- SiH3(NMe2) adsorbed on amorphous SiO2 with 4.1 F per nm², non-dissociative adsorption, θ = 0.69 nm⁻²: rev-vdW-DF2//r2SCAN+rVV10 (remark: not checked against measurements; one small patch, and a learned potential made the glass; the surface is metastable, as it has a lower form) Ead (negative values indicate attraction to the surface) -0.49 eV